Simulation summary

| Formula | Symmetry | Case | Functional | Remark | Result |
|---|---|---|---|---|---|
| lanthanum hafnium germanide (LaHfGe₃) | P6₃/mmc | - | DFT (PBEsol) | - | density of electronic states g(E) within roughly 0.2 eV on either side of the Fermi level 0.232 states/eV per atom; Hill-averaged shear modulus G_H 63.02 GPa; E_VRH 155.9 GPa; single-crystal elastic constant C11 195.3 GPa; single-crystal elastic constant C12 66.01 GPa; single-crystal elastic constant C13 50.56 GPa |
| TiAg intermetallic | - | (101) thin film, approximately 14 Å thick | r2SCAN-L | - | electron work function 4.1 eV |
| Fe₈Si₇Ge | R3 | - | DFT (r2SCAN) | - | heat of formation -0.2 eV per atom |
| HMnNiO₃ | Cmc2₁ | V_Mn× center, calculated in a cell of 24 atoms | DFT (r2SCAN) | - | total spin magnetic moment of the cell 3 Bohr magnetons; maximum atom-resolved spin moment 2.544 Bohr magnetons |
| MnFe₂Ni₃ intermetallic | P4/mmm | (1 0 1) surface, 9.5 Å thin film | DFT (PBEsol) | - | surface formation energy 2.8 J m⁻² |
| Zr₂RuGa₈ intermetallic | P4/mmm | V_Ru× center, calculated in a cell of 44 atoms | HSEsol | - | density of electronic states g(E) within roughly 0.4 eV on either side of the Fermi level 0.329 states/eV per atom |
| FeCo₃Ni₂ intermetallic | C2/m | - | DFT (PBEsol) | - | shortest interatomic distance 2.443 Å |
| TiTaW2 | Imm2 | - | WC | doubtful: it includes the strain energy of another functional's geometry | heat of formation -0.1 eV per atom |